Computed values

According to revPBE, ZnCd2Mg3O6 (No. 12) has an electron band mass of 0.21 mₑ. According to PBE, Sc2InYN4 (No. 25) has an electron band mass of 0.26 mₑ. According to PBE+D3, GaAlIn4Se3S3 (No. 8) (remark: doubtful) has an electron band mass of 0.31 mₑ. At the r2SCAN level, SnGeSi4O12 (C2) shows an electron band mass of 0.65 mₑ. According to WC, HfGeTi2O8 (No. 119) has an electron band mass of 0.84 mₑ. According to PBE+D3(BJ), Li6AsPO8 (No. 6) has an electron band mass of 0.78 mₑ. At the PBE+U level, CdMnCl4 (P2/m) shows an electron band mass of 0.42 mₑ. According to r2SCAN+D3(BJ), a sheet of Sn3ZnO4 (No. 107) (number of layers: 2) has an electron band mass of 0.79 mₑ.